Task: estimate the MACE-MPA-0 (machine-learned potential) result for Zr3SnSi (space group Cmmm).
Answer: bulk modulus 111 GPa

Q: What does HSE give for monoclinic SrCaMg5Ag intermetallic (space group Pm) (remark: doubtful: it includes the strain energy of another functional's geometry)?
A: The energy of mixing from SrCaAg6 and SrCaMg6 in the Pmm2 structure is -29.35 meV/atom.

Q: What does optB86b-vdW+SOC give for orthorhombic manganese iron germanide Mn3Fe2Ge3 (space group Fmmm)?
A: The magnetic moment is 0.39 μB per atom.

Q: What does GGA-PBEsol give for a cobalt-for-aluminum substitution (Co_Al) in tetragonal Pt2CuAl intermetallic (space group P4/mmm) (1 out of 8)?
A: The density of states within about 0.4 eV of the Fermi level is 0.370 states/eV per atom, the spin polarisation near the Fermi level is -31.19 %, the net spin moment of the cell is 2.614 μB and the largest spin moment on one atom is 2.006 μB.

Task: estimate the rev-vdW-DF2 result for substitutional aluminum (Al_Nb) in Nb (1 out of 32).
Answer: density of states within about 0.4 eV of the Fermi level 1.316 states/eV per atom

Q: What does AK13 give for GaAlPAs (space group P3m1)?
A: The calculated widest gap near the Fermi level is 2.014 eV and the calculated gap between filled and empty levels is 2.014 eV.

Q: What does r²SCAN give for monoclinic Zn2Ge2P3Sb (space group C2)?
A: The bulk modulus is 74 GPa.

Q: What does GGA-PBEsol give for a neutral Pd vacancy (next to 10 Co and 2 Pd) in Co5Pd3 (space group I4/mmm) (32-atom cell, Pd-rich)?
A: The formation energy is 2.09 eV.

Q: What does MACE-MPA-0 (machine-learned potential) give for the (001) surface of CaMgIn (space group Pnma) (8.7 Å film)?
A: The surface energy is 0.70 J/m².

Task: estimate the GGA-PBEsol result for Ag substituting for Ge in MgGeP2 (space group I-42d) (12.5% Ag) (remark: doubtful: the cell isn't fully relaxed).
Answer: calculated widest gap near the Fermi level 1.130 eV and calculated gap between filled and empty levels 0.000 eV
In experiments on undoped MgGeP2 (sphalerite, F-43m), the band gap is 2.0 eV.

Q: What does PET-OMat-S (machine-learned potential) give for BaLa2Co (space group R-3m)?
A: The shear modulus (Hill average) is 7.68 GPa, the Young's modulus (Hill average) is 20.10 GPa, the elastic constant C11 is 38.84 GPa, the elastic constant C12 is 14.83 GPa, the elastic constant C13 is 7.36 GPa and the elastic constant C33 is 26.47 GPa.

Q: What does HSE give for a tin-for-thallium substitution (Sn_Tl) (6-fold site) in orthorhombic Nb2Tl5S4Cl9 (space group Immm) (1 out of 10)?
A: The substitution energy is 2.21 eV.